DFT results

a single Cu adatom on the Ru_0.75Mg_0.25 top layer of Ru(0001) was studied in PBEsol (remark: the same calculation in r2SCAN+rVV10 missed its lab check on metal adatoms; the added element's arrangement is assumed), where its E_ads (vs. isolated atom, negative = bound) equals -3.765 eV.

Sb at a substitutional site paired with Zn at a substitutional site in c-Si (charge 0, spin 1/2, about Cs symmetry) was studied in DD-PBE0 on HSE06 geometries (remark: probably depends on the cell's size), where its total antimony spin population equals 0.01 electrons, its total silicon spin population equals 0.89 electrons and its total zinc spin population equals 0.10 electrons.

Within DD-PBE0, a peroxide center from intrinsic hole trapping (q = +2) in low-density amorphous InGaZnO4 at 4.75 g/cc (on atoms within a few Å of an O site at the top of the valence band, originally bonded to Zn at 1.92 Å, Zn at 1.94 Å, In at 2.12 Å) (remark: a learned potential made the glass; not checked against measurements, and a related check on crystals missed; a single hole may be bound too weakly; one site in one model; includes a lasting rearrangement of the glass) is found to have an effective two-electron correlation energy (U_eff) of -0.62 eV.

Within CCSD(T)//PBE0-D3(BJ), the gas-phase reaction InH2(OiPr) → InH + iPrOH (remark: not checked against measurements) is found to have a molar enthalpy of reaction, Δ_rH_m, at 298 K of 32.9 kJ mol⁻¹.

threefold-coordinated Si atom bonded to two Si and one O, close to the interface of Al2O3/SiO2 on Si(001) (0.6 Å into the Si from interface 1, the upper (001) face of Si against SiO2) was studied in HISS (remark: one site in one model; the same calculation in HSE06 failed its lab check), where its effective correlation energy U_eff at charge state 0 equals 1.16 eV.

CH2CH* dissociation into CH2* + CH* on the nitrogen-terminated (10-11) surface of ε-TaN was studied in rev-vdW-DF2, where its dTS(C–C) of the breaking bond equals 2.55 Å, its magnitude of the TS imaginary frequency with the slab atoms held fixed equals 162 cm^-1, its q_Bader(ads) at the TS equals -1.48 e and its change in forward activation energy on including zero-point energy equals -0.07 eV.

Within ωB97M-V/C-PCM//B3LYP-D4, the aqueous cleavage of the Sn-O bond of Sn(CH3)(OH)2-OSn(OH)2CH3 (a cluster model of a tin-oxo resist) by HCl (3 further explicit waters, etchant at 1 mol/L, its parts already together, a path on which the metal first binds the new group) (remark: this method missed its lab check; the vibrations don't confirm a saddle; includes the metal's uptake of water; the metal may hold too few waters; forms with a further bridge, which can be much lower, were left out) is found to have a Gibbs free energy of TS2 (Sn–O bond cleavage) relative to the separated reactants at 25 °C of -61.8 kJ mol⁻¹.

Within transition-state theory on r2SCAN+rVV10, the ligand transfer F* + AlCl(CH3)2 → Cl* + AlF(CH3)2, which hands Cl to a top Zn atom (originally bonded to 4 F and 1 O) on fluorinated ZnO(10-10) in the wurtzite structure, 11.9×10¹⁴ F/cm² (1.34 nm² cell) (remark: this method missed its lab check on barriers; a higher saddle may lie on the way; a lower path may exist; the products lie above the transition state; the surface is metastable, as it has a lower form) is found to have a log10 of the rate constant (s⁻¹) from the adsorbed state at 150 °C of 8.8, a log10 of the rate constant (s⁻¹) from the adsorbed state at 250 °C of 9.5 and a log10 of the rate constant (s⁻¹) from the adsorbed state at 350 °C of 10.0.

one Cu atom on free-standing pristine monolayer 1H-MoSe2 was studied in RPBE on r2SCAN+rVV10 geometries (remark: not checked against measurements), where its trans-sheet penetration energy barrier measured from the as-landed position equals 2.45 eV.

the TiF4 + SiH2Cl2 → TiHF3 + SiHCl2F TS (ligand exchange, gas phase) (singlet path) was studied in ωB97X-D3(BJ), where its Ti···F separation in the bond undergoing cleavage equals 2.11 Å, its Mayer bond order of the breaking Ti–F bond equals 0.31, its Si···H separation in the bond undergoing cleavage equals 1.61 Å, its Mayer bond order of the breaking Si–H bond equals 0.54, its Ti···H separation in the nascent bond equals 1.86 Å and its Ti–H Mayer bond order (forming bond) equals 0.40.

Within r2SCAN+rVV10, TaCl5 bound to hydroxylated monoclinic HfO2(-111), areal OH densities: terminal 2.3/nm², bridging 2.3/nm² (coverage 0.76 per nm², intact) (remark: a bond of the surface opens) is found to have a shortest Cl_ads–Hf_surf bond distance of 2.62 Å, a shortest Ta_ads–O_surf bond distance of 1.87 Å, a shortest O-H···Cl hydrogen bond length, from surface H to acceptor Cl of 2.18 Å and a largest Δr(Ta–Cl) upon adsorption of 0.212 Å.

the rhodium gallium arsenide Rh5Ga2As (space group Pbam) (r2SCAN structure, axes c < a < b) was studied in r2SCAN + spin-orbit coupling + Boltzmann transport with a constant mean free path (remark: the same calculation in r2SCAN missed its lab check), where its single-band carrier concentration at 295 K from the absolute value of the mean RH equals 7.96 ×10²² cm⁻³ and its μH(295 K) per nm of mean free path equals 0.422 cm² V⁻¹ s⁻¹.

Within transition-state theory on ωB97M-V//PBE0-D3(BJ), the gas-phase reaction W(NEt2)5 → W(NHEt)(NEt2)4 + C2H4 (remark: not checked against measurements) is found to have a log10 k∞ (s⁻¹) at 200 °C of -16.8, a log10 k∞ (s⁻¹) at 300 °C of -11.5 and a log10 k∞ (s⁻¹) at 400 °C of -7.7.

the aqueous oxidation of the Si-As bond of Si(OH)3-AsH2 (a cluster model of arsenic-doped silicon) by H2O2 (3 further explicit waters, etchant at 1 mol/L, multistep oxidation) was studied in ωB97M-V/SMD//B3LYP-D4 (remark: this method missed its lab check), where its in vacuo electronic energy contribution to the free energy of activation at 25 °C equals -26.0 kJ mol⁻¹, its continuum solvation correction ΔΔG_solv to the free-energy barrier at 25 °C equals 63.6 kJ mol⁻¹, its ZPE contribution to ΔG‡ at 25 °C equals 4.1 kJ mol⁻¹, its thermal enthalpy contribution to the Gibbs free energy of activation at 25 °C equals -2.4 kJ mol⁻¹ and its −TΔS‡ at 25 °C equals 57.3 kJ mol⁻¹.

HfCl4 adsorbed on a full inhibitor layer of butanethiol (bound by BuSH + OH* → C4H9S* + H2O; 3.0 per nm²) on hydroxylated m-ZrO2(-111) with 4.5 × 10¹⁴ bridging OH/cm² (1.33 nm² cell) was studied in transition-state theory on rev-vdW-DF2//r2SCAN+rVV10 (remark: not checked against measurements; with estimated vibrations), where its Arrhenius activation energy of molecular desorption at 250 °C equals 2.05 eV, its log10 k_des (k_des in s⁻¹) for desorption of the intact molecule at 150 °C equals -7.2, its log10 k_des (k_des in s⁻¹) for desorption of the intact molecule at 250 °C equals -2.5 and its log10 k_des (k_des in s⁻¹) for desorption of the intact molecule at 350 °C equals 0.7.

[Co(C3H4N2)2(H2O)4]2+ in water (octahedral, quartet, ligand bound by 2 ring N, protonated at ring N ×2; ligand, in any protonation state: imidazole) was studied in B3LYP-D4/C-PCM with no outer waters, where its shortest bond length from Co to the ligand's ring N equals 2.073 Å, its longest bond length from Co to the ligand's ring N equals 2.086 Å, its minimum Co–O(H2O) bond distance equals 2.152 Å and its d_max(Co–OH2) equals 2.190 Å.